Crystal & Symmetry & System & Functional & Result \\
\hline
trigonal LiRhSe$_2$ & P$\bar{3}$m1 & - & rVV10 & median energy of optical transitions 1.667 eV \\
orthorhombic LiCaSb & Pnma & - & DFT (PBEsol) & median energy of optical transitions 3.058 eV \\
rhombohedral ZnCdSn$_2$O$_6$ & R32 & - & HSE06 hybrid DFT & median energy of optical transitions 10.43 eV \\
monoclinic V$_2$SeS$_3$H$_2$ & Pm & - & HSE12 & median energy of optical transitions 4.613 eV \\
monoclinic TeSe$_2$O$_6$ & P2$_1$/c & - & PBE0-1/3 & median energy of optical transitions 8.487 eV \\
triclinic Cu$_4$Ge$_2$Te$_3$Se$_3$ & P1 & - & r2SCAN meta-GGA & median energy of optical transitions 2.231 eV; enthalpy of mixing ΔH$_{mix}$ from the Cmc21 end members Cu$_2$GeSe$_3$ and Cu$_2$GeTe$_3$ 5.826 meV/atom \\
rhombohedral MgAsSe$_3$ & R$\bar{3}$ & - & r2SCAN+rVV10 & median energy of optical transitions 4.882 eV \\
HgZn4SSe4 & F222 & - & r2SCAN meta-GGA & median energy of optical transitions 5.584 eV \\
tetragonal Al$_3$PAs$_2$ & I$\bar{4}$m2 & - & DFT (PBEsol) & median energy of optical transitions 4.325 eV \\
tetragonal InTaO$_4$ & I4$_1$md & neutral vacant O site (next to 1 In and 2 Ta), 24-atom host supercell & r2SCAN meta-GGA & median energy of optical transitions 6.697 eV \\
SrIn2O4 & P21/m & - & GW (G0W0 from HSE06) & median energy of optical transitions 10.51 eV \\
Cs2LiSb & Cmcm & - & revTPSS & median energy of optical transitions 2.817 eV \\